Simulation summary

[r²SCAN] rhombohedral SnCd₄Te₅ (R-3m): formation energy per atom = -0.38 eV atom⁻¹
[HSEsol] tetragonal BaSrCa₄P₂Bi₂ (P4mm), P4mm-ordered, unlike-pair fraction 0%: calculated VBM–CBM gap = 1.43 eV
[r2SCAN+rVV10] rhombohedral GeSb₆S₁₀ (R-3m), +1.5% biaxial strain parallel to (0001): strain perpendicular to the (0001) plane = -1.447 %
[r²SCAN] orthorhombic Al₂NiV₂B₂ (Cmmm), -3% biaxial strain parallel to (001) (remark: doubtful): strain energy per atom = 24.50 meV per atom
[HSE] monoclinic La₂C₂As₄ClF (Pm): atomic volume = 25.4 Å3/atom
[PET-OMat-S (machine-learned potential)] hexagonal Ti₇P₃ (P6₃mc): lowest Γ-point phonon frequency excluding acoustic modes (imaginary reported as negative) = 110.5 cm⁻¹
[PET-MAD-S 1.6 (machine-learned potential)] trigonal Hg₂Cd₂SSe₃ (P3m1): bulk elastic modulus = 49 GPa
[OFR2] trigonal ZrHf₄Se₈Te₂ (P3m1), at 2 GPa: electronic DOS in a window of about ±0.4 eV centered on the Fermi energy = 0.182 states/eV per atom